| Formula | Symmetry | System | Theory | Surface energy σ [J/m^2] |
|---|---|---|---|---|
| W3Mo2Ni | Amm2 | (010) surface, 8.1 Å film | r²SCAN | 3.33 |
| (110) CoFe3Mn surface | Imm2 | 7.9 Å thick layer | PET-OMat-S (machine-learned potential) | 2.29 |